Simulation summary

According to PBEsol ΔSCF on r2SCAN+rVV10 geometries, a Cl atom (in Cl3MoO; bonded to Mo) of reacted MoOCl4 (split into Cl3MoO (on Ni and Si) and Cl (on Si)) on bare (010) surface of NiSi (space group Pnma, b < a and b < c) (adsorbed at an areal density of 0.89/nm²) (remark: not checked against measurements; the thin slab distorts; the surface is metastable, as it has a lower form; other products may be lower) has a ΔBE(Cl 2p3/2) vs. Cl bonded to Mo in MoOCl4(g) (adsorbate-free surface work function Φ added) of -2.99 eV.
According to PBEsol ΔSCF on r2SCAN+rVV10 geometries, a Cl atom (in Cl2HHfO; bonded to Hf; one of 2 alike) of the adsorbed product of the step O-HfCl3* + H2O → O-HfCl2(OH)* + HCl (earlier: HfCl4 binds at O-H and loses Cl as HCl) on low-cristobalite SiO2 (101) facet terminated by single silanols at 4.9/nm² (adsorbed at an areal density of 0.61/nm²) (remark: not checked against measurements; the product may have lower forms) has a Cl 2p3/2 CLS vs. Hf-bonded Cl in gas-phase HfCl4 of -1.19 eV.